Relaxed structures from a DFT study of Al on C's site next to Mg on C's site in C (Fd-3m)

They can include metastable forms, forms that only their symmetry keeps from distorting, and reference structures, such as a clean host or a free molecule. Many lattices were held, and may come from another functional. Learned potentials proposed many of the starting structures, and made any amorphous part.

A supercell with the defect (1 Al, 214 C and 1 Mg atoms, net moment 1 μB), relaxed in HSE06:
216
Lattice="0 0 10.6793 0 -10.6793 0 10.6793 0 0" pbc="T T T"
C 4.017 -10.242 0.445
C 7.578 -10.244 0.444
C 5.833 -8.492 0.446
C 9.347 -8.458 0.45
C 4.241 -6.729 0.39
C 7.579 -6.678 0.441
C 5.837 -4.882 0.403
C 9.339 -4.883 0.444
C 2.164 -4.658 0.392
C 0.407 -3.068 0.446
C 4.017 -3.08 0.414
C 7.573 -3.108 0.437
C 2.224 -1.326 0.445
C 5.793 -1.331 0.439
C 9.337 -1.322 0.444
C 0.444 -10.234 0.45
C 2.24 -8.503 0.457
C 0.397 -6.661 0.458
Mg 2.463 -6.445 0.675
C 4.985 -3.95 1.217
C 3.13 -9.36 1.348
C 6.701 -9.368 1.334
C 10.222 -9.358 1.345
C 4.975 -7.61 1.328
C 8.462 -7.569 1.338
C 6.698 -5.788 1.33
C 10.22 -5.77 1.349
C 8.454 -3.998 1.334
C 1.289 -3.924 1.336
C 3.11 -2.214 1.34
C 6.684 -2.219 1.329
C 10.212 -2.199 1.335
C 1.332 -0.44 1.34
C 4.901 -0.45 1.335
C 8.454 -0.447 1.335
C 1.271 -7.626 1.432
Al 3.681 -5.178 1.938
C 2.226 -10.241 2.236
C 5.792 -10.243 2.225
C 9.336 -10.242 2.231
C 4.016 -8.459 2.232
C 7.584 -8.473 2.229
C 5.836 -6.715 2.236
C 9.339 -6.675 2.236
C 0.437 -4.884 2.236
C 7.568 -4.897 2.222
C 5.781 -3.126 2.202
C 9.337 -3.107 2.226
C 0.425 -1.315 2.232
C 4.003 -1.337 2.224
C 7.564 -1.336 2.223
C 0.409 -8.491 2.264
C 2.175 -3.064 2.252
C 2.164 -6.727 2.461
C 1.333 -9.362 3.14
C 4.901 -9.353 3.119
C 8.458 -9.355 3.121
C 6.711 -7.593 3.122
C 10.216 -7.568 3.141
C 8.454 -5.785 3.121
C 6.667 -4.016 3.103
C 10.225 -3.997 3.122
C 1.304 -2.19 3.123
C 4.881 -2.243 3.103
C 8.447 -2.226 3.115
C 6.672 -0.455 3.115
C 3.114 -0.449 3.121
C 10.223 -0.44 3.121
C 3.114 -7.605 3.189
C 4.986 -5.904 3.172
C 1.288 -5.783 3.196
C 2.993 -3.948 3.174
C 0.439 -10.241 4.019
C 4.006 -10.242 4.01
C 7.563 -10.243 4.007
C 2.227 -8.489 4.049
C 5.794 -8.466 4.01
C 9.337 -8.461 4.018
C 4.016 -6.705 4.039
C 7.573 -6.683 4.011
C 5.781 -4.916 3.993
C 9.337 -4.893 4.012
C 0.429 -3.104 4.015
C 3.973 -3.123 3.997
C 7.555 -3.121 3.999
C 2.216 -1.327 4.013
C 5.778 -1.349 3.997
C 9.336 -1.335 4.008
C 0.407 -6.673 4.051
C 2.174 -4.867 4.056
C 3.116 -9.365 4.918
C 6.678 -9.354 4.897
C 10.233 -9.346 4.905
C 1.328 -7.57 4.917
C 4.906 -7.585 4.92
C 8.456 -7.569 4.905
C 3.11 -5.78 4.905
C 6.684 -5.79 4.9
C 10.212 -5.784 4.921
C 1.303 -3.996 4.93
C 4.88 -4.016 4.877
C 8.447 -4.004 4.893
C 3.11 -2.219 4.9
C 6.668 -2.232 4.887
C 10.223 -2.22 4.899
C 4.895 -0.454 4.892
C 1.331 -0.444 4.905
C 8.451 -0.448 4.896
C 2.225 -10.242 5.797
C 5.787 -10.243 5.782
C 9.343 -10.236 5.788
C 0.443 -8.457 5.798
C 4.01 -8.469 5.798
C 7.567 -8.459 5.786
C 2.224 -6.674 5.793
C 5.793 -6.68 5.789
C 9.336 -6.675 5.797
C 0.425 -4.887 5.805
C 4.003 -4.895 5.782
C 7.564 -4.897 5.783
C 2.216 -3.106 5.792
C 5.778 -3.122 5.771
C 9.336 -3.111 5.784
C 0.44 -1.331 5.788
C 4.001 -1.336 5.784
C 7.56 -1.339 5.78
C 4.903 -9.354 6.675
C 1.336 -9.345 6.681
C 8.458 -9.346 6.677
C 3.12 -7.566 6.678
C 6.686 -7.569 6.673
C 10.234 -7.564 6.681
C 1.332 -5.779 6.679
C 4.901 -5.784 6.67
C 8.454 -5.784 6.673
C 3.114 -3.998 6.671
C 6.672 -4.005 6.665
C 10.223 -3.998 6.679
C 1.331 -2.214 6.675
C 4.895 -2.227 6.665
C 8.451 -2.223 6.671
C 3.116 -0.447 6.673
C 6.676 -0.449 6.67
C 10.233 -0.442 6.677
C 0.447 -10.23 7.569
C 4.011 -10.243 7.555
C 7.569 -10.237 7.562
C 2.232 -8.457 7.564
C 5.799 -8.461 7.555
C 9.349 -8.454 7.568
C 0.444 -6.669 7.565
C 4.017 -6.675 7.557
C 7.578 -6.675 7.555
C 2.226 -4.883 7.558
C 5.792 -4.894 7.555
C 9.336 -4.888 7.557
C 0.439 -3.101 7.558
C 4.006 -3.109 7.556
C 7.563 -3.113 7.556
C 2.225 -1.322 7.557
C 5.787 -1.338 7.556
C 9.343 -1.331 7.563
C 3.127 -9.359 8.44
C 1.339 -7.562 8.45
C 4.922 -7.568 8.434
C 3.13 -5.771 8.439
C 6.701 -5.786 8.43
C 10.222 -5.774 8.44
C 1.333 -3.98 8.437
C 4.901 -4 8.446
C 8.458 -3.998 8.443
C 3.116 -2.201 8.433
C 6.678 -2.222 8.444
C 4.902 -0.444 8.444
C 6.686 -9.348 8.451
C 10.24 -9.34 8.458
C 8.463 -7.565 8.452
C 10.233 -2.215 8.452
C 1.336 -0.438 8.453
C 8.458 -0.442 8.452
C 2.232 -10.234 9.342
C 5.799 -10.243 9.337
C 9.349 -10.231 9.345
C 4.045 -8.493 9.306
C 7.579 -8.458 9.34
C 2.24 -6.662 9.295
C 5.833 -6.673 9.306
C 9.347 -6.67 9.341
C 0.409 -4.856 9.308
C 4.017 -4.887 9.34
C 7.584 -4.89 9.325
C 2.227 -3.07 9.309
C 5.794 -3.109 9.332
C 9.337 -3.101 9.337
C 0.443 -1.321 9.342
C 4.01 -1.321 9.33
C 7.567 -1.333 9.339
C 0.454 -8.447 9.351
C 4.922 -9.364 10.23
C 1.339 -9.349 10.237
C 8.463 -9.347 10.234
C 3.216 -7.63 10.168
C 6.699 -7.573 10.226
C 10.232 -7.563 10.236
C 4.976 -5.791 10.188
C 8.462 -5.781 10.23
C 1.271 -5.687 10.173
C 6.711 -3.998 10.205
C 10.216 -3.979 10.231
C 3.114 -3.93 10.194
C 1.329 -2.203 10.229
C 4.905 -2.2 10.213
C 8.456 -2.214 10.229
C 3.12 -0.442 10.232
C 6.686 -0.447 10.23
C 10.234 -0.438 10.235
